When the hexagonal SrTl2(20-23) surface [No. 194] is calculated with r2SCAN+rVV10, the surface energy is 0.73 J/m². We ran r2SCAN meta-GGA on the hexagonal Ti2Co12P7(10-10) surface [No. 174] and found that its surface energy is 2.05 J/m². When orthorhombic ZrCoSi [No. 62] is calculated with r2SCAN meta-GGA, the ratio of the second-greatest to the greatest of the three principal plasma energies is 0.93, the share of sunlight that a flat surface absorbs is 48 %, the transmittance of daylight through a film 10 nm thick is 22.7 %, the plasmonic quality −ε1/ε2 at 555 nm is 0.00, the reflectance at 555 nm is 50 % and the contrast of the reflectance between polarisations at 555 nm is 5 points. When orthorhombic distrontium germanide [No. 62] is calculated with r2SCAN meta-GGA, the density is 4.07 g/cm³, the energy above competing phases is -59 meV/atom and the cohesive energy is 3.14 eV/atom. When orthorhombic Ca2FeO4 [No. 64] is calculated with r2SCAN+U, the volume is 11.9 Å³ per atom. We ran r2SCAN meta-GGA on tetragonal NbMo2O6 [No. 136] and found that its density is 6.10 g/cm³, its energy above competing phases is 52 meV/atom and its cohesive energy is 6.14 eV/atom. When monoclinic ScHf3Si4 [No. 6] is calculated with r2SCAN meta-GGA, the density is 8.40 g/cm³, the energy above competing phases is 13 meV/atom, the cohesive energy is 6.07 eV/atom and the states at Fermi level is 0.41 per eV per atom. We ran Boltzmann equation in r2SCAN+rVV10 on KLiTe [P4/nmm] and found that its share of the lattice thermal conductivity that is tunnelling between modes at 300 K by the Boltzmann equation in r2SCAN is 2.00 %, its ratio of the best direction's lattice thermal conductivity to the worst's at 300 K by the Boltzmann equation in r2SCAN is 1.96, its lattice thermal conductivity in its worst direction at 300 K by the Boltzmann equation in r2SCAN is 1.73 W/(m K), its mean width of the phonons, as a share of their frequency, at 300 K by the Boltzmann equation in r2SCAN is 1.80 % and its mean lattice thermal conductivity at 300 K by the Boltzmann equation in r2SCAN is 2.83 W/(m K). When monoclinic CuBeGaSe3 [No. 8] is calculated with derived from AMSET without the carriers' screening of phonons (r2SCAN's bands fitted to HSE06's, with spin-orbit coupling), and from the phonons' Boltzmann equation (r2SCAN+rVV10), the peak figure of merit with electrons at 600 K for the lattice scaled from 300 K is 0.128. When Ti6Ni7 [R-3m] is calculated with r2SCAN, from the optical spectrum, the plasma energy of the free electrons is 2.26 eV. When ScHf5N5 [R3m] is calculated with r2SCAN meta-GGA, the formation energy is -1.84 eV per atom. When Rb2V3O8 [P4bm] is calculated with r2SCAN+U, the formation energy is -2.46 eV per atom. When the monoclinic Cu2CdGeTe3S(021) surface [No. 8] is calculated with r2SCAN meta-GGA (remark: may be polar), the surface energy is 0.39 J/m². When trigonal hafnium disulphide (HfS2) [No. 164] is calculated with r2SCAN meta-GGA, the formation energy is -1.80 eV per atom. When the monoclinic YBC(401) surface [No. 12] is calculated with r2SCAN meta-GGA, the surface energy is 1.72 J/m². We ran r2SCAN, for the best-conducting or the mean polarisation on cubic MnRhBe2 [No. 225] (remark: above a zero of ε1 at 1.46 eV that is too damped to count) and found that its energy of the lowest plasmon for the best-conducting or the mean polarisation is 23.47 eV.